Computed values

At the r2SCAN+rVV10 level, Cu2K2S4Ti (space group P4_2/mcm, No. 132) shows a formation energy per atom of -1.24 eV atom⁻¹.

According to r2SCAN+rVV10, AgCa3HgN3 (space group I4mm, No. 107) has a formation energy per atom of -0.57 eV atom⁻¹.

At the vdW-DF-cx level, BC2Li3 (space group C2/m, No. 12) shows a formation energy per atom of -0.18 eV atom⁻¹.

According to DFT-PBEsol, LiSr2AlSn2 (space group Ibam) has a formation energy per atom of -0.57 eV atom⁻¹.

At the DFT-r2SCAN level, H2NZr2 (space group P-3m1, No. 164) shows a formation energy per atom of -1.16 eV atom⁻¹.

At the DFT-r2SCAN level, N3SiTi4 (space group R-3m, No. 166) shows a formation energy per atom of -1.62 eV atom⁻¹.

At the DFT-PBEsol level, COsW2 (space group R-3m, No. 166) shows a formation energy per atom of 0.10 eV atom⁻¹.

According to r2SCAN+rVV10, HfNbONS2 (space group P21) has a formation energy per atom of -1.96 eV atom⁻¹.

At the r2SCAN+rVV10 level, As2PtSr2 (space group Cmc2_1, No. 36) shows a formation energy per atom of -1.18 eV atom⁻¹.

At the DFT-HSE06 level, O3-NaO2Sc (space group R-3m, No. 166) shows a formation energy per atom of -2.97 eV atom⁻¹.

According to HSE06+D3, As4H8O16Tc (space group P-1, No. 2) has a formation energy per atom of -1.15 eV atom⁻¹.

At the DFT-r2SCAN level, Al2As4MgSi (space group I-4, No. 82) shows a formation energy per atom of -0.49 eV atom⁻¹.